La$_2$Ni$_2$GeP [#187] | HSE06 | density of states within about 0.2 eV of the Fermi level: 0.373 states/eV per atom
ZrNbC [P-62m] | WC | density of states within about 0.2 eV of the Fermi level: 0.797 states/eV per atom
Sn$_2$PbSi [#187], [0001] axis strained uniaxially by -3% | r²SCAN (remark: doubtful) | density of states within about 0.2 eV of the Fermi level: 0.161 states/eV per atom
V$_2$NbMoC$_3$ [#160] | r2SCAN+D3(BJ)+SOC | density of states within about 0.2 eV of the Fermi level: 0.520 states/eV per atom
W2Al [I4/mcm] | r²SCAN | density of states within about 0.2 eV of the Fermi level: 0.515 states/eV per atom | shear modulus (Hill average): 119.4 GPa | Young's modulus (Hill average): 308.6 GPa | elastic constant C11: 377.0 GPa | elastic constant C12: 219.8 GPa | elastic constant C13: 153.7 GPa
C49 ZrSi$_2$, (001) biaxial strain, ε = -2% | PBEsol | density of states within about 0.2 eV of the Fermi level: 0.202 states/eV per atom | energy relative to the unstrained cell: 10.63 meV/atom | mean in-plane stress, positive in tension: -5.372 GPa
Co$_2$Zn$_2$Si [#164] | HISS | density of states within about 0.2 eV of the Fermi level: 0.318 states/eV per atom | shear modulus (Hill average): 64.55 GPa | Young's modulus (Hill average): 171.3 GPa | elastic constant C11: 269.9 GPa | elastic constant C12: 165.4 GPa | elastic constant C13: 88.99 GPa
Hf$_2$MoPd [#225] | LDA | density of states within about 0.2 eV of the Fermi level: 0.388 states/eV per atom | mean Fermi velocity: 4.881 10⁵ m/s | shear modulus (Hill average): 79.98 GPa | Young's modulus (Hill average): 210.5 GPa | elastic constant C11: 304.2 GPa | elastic constant C12: 133.7 GPa
BaPt$_2$Cu$_4$ [#139] | SCAN | density of states within about 0.2 eV of the Fermi level: 0.373 states/eV per atom
MgY$_3$C [#221], lattice fixed to that of MgY$_3$O | SCAN+rVV10 | density of states within about 0.2 eV of the Fermi level: 1.238 states/eV per atom
VB$_2$ [#166] | vdW-DF-cx | density of states within about 0.2 eV of the Fermi level: 0.198 states/eV per atom
W6AlSi [Pm-3] | r²SCAN | density of states within about 0.2 eV of the Fermi level: 0.422 states/eV per atom
Y$_4$InAl [#187], lattice fixed to that of Sc$_4$InAl | PBEsol | density of states within about 0.2 eV of the Fermi level: 1.339 states/eV per atom
AuGeAs$_2$ [#12], at a pressure of 5 GPa | r2SCAN+SOC | density of states within about 0.2 eV of the Fermi level: 0.310 states/eV per atom | mean Fermi velocity: 9.361 10⁵ m/s
Mn$_2$RuAl$_3$ [#123] | PBEsol | density of states within about 0.2 eV of the Fermi level: 0.732 states/eV per atom | spin polarisation near the Fermi level: -62.87 % | shear modulus (Hill average): 78.56 GPa | Young's modulus (Hill average): 203.4 GPa | elastic constant C11: 252.8 GPa | elastic constant C12: 95.83 GPa
V3Ru [Immm], on the lattice of Nb3Ru | optB88-vdW | density of states within about 0.2 eV of the Fermi level: 0.959 states/eV per atom | mean Fermi velocity: 3.192 10⁵ m/s
Mg$_2$Co$_3$Ga [#166], (0001) biaxial strain, ε = +1% | AM05 | density of states within about 0.2 eV of the Fermi level: 0.975 states/eV per atom | spin polarisation near the Fermi level: -56.81 % | largest spin moment on one atom: 1.320 μB
BaAu3B2 [P6/mmm] | HSE06 | density of states within about 0.2 eV of the Fermi level: 0.305 states/eV per atom
YAu$_5$ [#191] | LDA (VWN) | density of states within about 0.2 eV of the Fermi level: 0.413 states/eV per atom
TaNi$_2$In [#225] | HSE06 | density of states within about 0.2 eV of the Fermi level: 0.353 states/eV per atom | mean Fermi velocity: 5.610 10⁵ m/s
CaPr2S3 [P-3m1], on the lattice of CaLu2S3 | TASK | density of states within about 0.2 eV of the Fermi level: 1.062 states/eV per atom | spin polarisation near the Fermi level: 84.01 % | largest spin moment on one atom: 2.106 μB
TaNiGa [#189] | LDA | density of states within about 0.2 eV of the Fermi level: 0.473 states/eV per atom
V2TiS5Te [P3m1] | r2SCAN+D3(BJ) | density of states within about 0.2 eV of the Fermi level: 0.341 states/eV per atom | spin polarisation near the Fermi level: 5.10 % | largest spin moment on one atom: 1.098 μB
D022 NbAl$_3$ | PBEsol | density of states within about 0.2 eV of the Fermi level: 0.164 states/eV per atom | mean Fermi velocity: 2.928 10⁵ m/s | Drude plasma energy (mean over directions): 1.652 eV | Drude plasma energy (along c): 1.729 eV | resistivity times mean free path, ρλ (mean over directions): 74.24 10⁻¹⁶ Ω m² | resistivity times mean free path, ρλ (in the basal plane): 78.34 10⁻¹⁶ Ω m²